Simulation summary

| formula | symmetry | method | result |
|---|---|---|---|
| HfPt6Sn | R-3m | r²SCAN | V/N 16 Å3/atom |
| Cr2B9P13 | R3m | HSE | net spin moment 0.0 μ_B/atom |
| Zr6TaIn3C6Bi2 | Pm | r²SCAN+rVV10 | V/N 18 Å3/atom |
| Al2Ge2Te5 | P-3m1 | r²SCAN+D4 | formation energy -0.3 eV/atom |